| compound | symmetry | method | result |
|---|---|---|---|
| ordered Mg0.25Cd0.25Zn0.5Sb | P21, #4 | r2SCAN meta-GGA | ρ 5.88 g/cm^3; energy relative to the most stable decomposition products 23 meV/atom; atomization energy per atom 2.14 eV atom⁻¹ |
| Cu2O4Pb3 | Im-3m, #229 | r2SCAN+U | ρ 5.88 g/cm^3 |
| CuGeRu4V2 | P4/mmm, #123 | r2SCAN meta-GGA | ρ 10.16 g/cm^3; energy relative to the most stable decomposition products 6 meV/atom; atomization energy per atom 5.59 eV atom⁻¹; total density of states (TDOS) at EF 0.55 per eV per atom |
| BaNb7O9 | P4/mmm, #123 | r2SCAN meta-GGA | ρ 7.04 g/cm^3; energy relative to the most stable decomposition products -3 meV/atom; atomization energy per atom 6.79 eV atom⁻¹; total density of states (TDOS) at EF 0.21 per eV per atom |
| ordered NaIn0.5Al0.5Sn2 | C2, #5 | r2SCAN meta-GGA | ρ 4.77 g/cm^3; energy relative to the most stable decomposition products 8 meV/atom; atomization energy per atom 2.83 eV atom⁻¹ |
| As3Co2NaTiW | P3m1, #156 | r2SCAN meta-GGA | ρ 7.13 g/cm^3; energy relative to the most stable decomposition products 25 meV/atom; atomization energy per atom 4.46 eV atom⁻¹ |
| Mo3O12Rb2Se | P31c, #159 | r2SCAN meta-GGA | ρ 4.34 g/cm^3; energy relative to the most stable decomposition products -25 meV/atom; atomization energy per atom 5.04 eV atom⁻¹ |
| B4Ir2Rh3Sr2 | Cmmm, #65 | r2SCAN meta-GGA | ρ 9.51 g/cm^3; energy relative to the most stable decomposition products 31 meV/atom; atomization energy per atom 5.99 eV atom⁻¹; total density of states (TDOS) at EF 0.27 per eV per atom |
| Ir5Rh3S2Sb8Se6 | P1, #1 | r2SCAN meta-GGA | ρ 9.74 g/cm^3; energy relative to the most stable decomposition products 6 meV/atom; atomization energy per atom 4.47 eV atom⁻¹ |
| Li3Ti4O8 | P-4m2 | r2SCAN meta-GGA | ρ 4.10 g/cm^3; energy relative to the most stable decomposition products 18 meV/atom; atomization energy per atom 6.04 eV atom⁻¹; total density of states (TDOS) at EF 0.20 per eV per atom |
| ordered K0.5Na2.5PO4 | P21, #4 | r2SCAN meta-GGA | ρ 2.60 g/cm^3; atomization energy per atom 4.59 eV atom⁻¹ |
| Ba4H15KLi2Ru2 | P-3m1, #164 | r2SCAN meta-GGA | ρ 4.37 g/cm^3; atomization energy per atom 3.05 eV atom⁻¹ |